Calculated properties

DFT (r2SCAN) gives A-type Y2O3 (P-3m1) (-1% uniaxial strain along [11-20]) a reciprocal of the direction-averaged inverse hole effective mass of 0.944 m_e, a strain energy per atom of 0.386 meV per atom and a uniaxial stress (tension positive) of -0.831 GPa.
HISS predicts that C6H4N2O4 (P21/c) (at 1.5 GPa) (remark: doubtful) has a reciprocal of the direction-averaged inverse hole effective mass of 2.728 m_e.
DFT (r2SCAN) predicts that monoclinic NbAlLu2O7 (Cm) ((001) biaxial strain, ε = -0.8%) (remark: doubtful) has a reciprocal of the direction-averaged inverse hole effective mass of 3.098 m_e.
DFT (r2SCAN) gives tetragonal ordered Zr0.5Ti0.5GeO4 (I-4) ((001) biaxial strain, ε = +1.2%) a reciprocal of the direction-averaged inverse hole effective mass of 1.034 m_e, a strain energy per atom of 4.308 meV per atom and an average in-plane stress (σxx + σyy)/2 (tensile > 0) of 5.695 GPa.